Simulation summary

formula  space group  functional  net spin moment [μ_B/atom]
K2NiF4-type potassium tetrafluorocobaltate(II)  -  DFT (PBEsol)  0.00
La2CoZrO6  P4/mmm  DFT (PBEsol)  0.04